the reaction hfac* + HI* → Hhfac* + I* on Ru(0001), Hhfac: hexafluoroacetylacetone (enol), hfac: hexafluoroacetylacetonate by harmonic transition-state theory on rev-vdW-DF2 (remark: this method missed its lab check on barriers; a lower minimum lies just before the saddle) => common logarithm of the rate constant of the forward reaction in s⁻¹ per site, at 200 °C and unit coverages 13.0, common logarithm of the rate constant of the forward reaction in s⁻¹ per site, at 300 °C and unit coverages 13.1, common logarithm of the rate constant of the forward reaction in s⁻¹ per site, at 400 °C and unit coverages 13.1
hydroxylated monoclinic HfO2(001), with 7.6 bridging OH per nm², N atom (in C6H17HfN2O; bonded to 2 C and Hf; one of 2 alike) of the adsorbed product of the step O-Hf(NEtMe)3* + H2O → O-Hf(NEtMe)2(OH)* + HNEtMe (earlier: Hf(NEtMe)4 binds at O-H and loses NEtMe as HNEtMe), coverage 0.95 per nm² by r²SCAN+rVV10 (remark: the product may have lower forms) => bond distance R(N–C) 1.45 Å, bond distance R(N–Hf) 2.07 Å, height z (z = 0 at the top heavy atom of the adsorbate-free surface) 2.7 Å